cubic PdSe2 was studied in PET-OMAD-S (machine-learned potential) (remark: doubtful: it includes the strain energy of another functional's geometry), where its ΔE vs. 1T structure equals 22.79 meV/atom. SiTe2 (Pa-3) was studied in LDA (remark: doubtful: it includes the strain energy of another functional's geometry), where its ΔE vs. 1T structure equals 120.0 meV/atom. Within AM05+SOC, VTe2 (Pa-3) (remark: doubtful: it includes the strain energy of another functional's geometry) is found to have a ΔE vs. 1T structure of 91.70 meV/atom. TaTe2 (Pa-3) was studied in PET-MAD-S 1.6 (machine-learned potential) (remark: doubtful: it includes the strain energy of another functional's geometry), where its ΔE vs. 1T structure equals 374.3 meV/atom. Within LDA, TiTe2 (Pa-3) (remark: doubtful) is found to have a ΔE vs. 1T structure of 258.6 meV/atom.